orthorhombic CoIrRuW in Pmmm, No. 47 was studied in DFT-PBEsol, where its longest distance from Ir to its first shell of neighbours equals 2.670 Å. orthorhombic NiIrGe2 in Pmn2_1, No. 31 was studied in DFT-PBE, where its longest distance from Ir to its first shell of neighbours equals 3.050 Å.